Task: estimate the TASK result for V_O near the a-La2O3/a-HfO2 interface (a-HfO2 side, 1.3 Å from interface 1, local coordination 3 Hf + 1 La) (remark: one site in one model; shallow levels aren't counted; the defect moves or rebonds away from this site; a lower structure may be missing).
Answer: stable defect charge at E_F − E_V = 0, with E_V that of a-La2O3 2 e and stable defect charge for the Fermi level at the bottom of the conduction band of amorphous La2O3 -2 e